Computed values

MgBe7Si8P16 (space group P-4) by LAK => ρ_calc 2.40 g/cm³, E_hull (compound itself excluded from the hull) 26 meV per atom
Pb2Sc7N6 (space group P63/mmc) by r²SCAN+rVV10 => cell volume per atom 14.2 Å^3/atom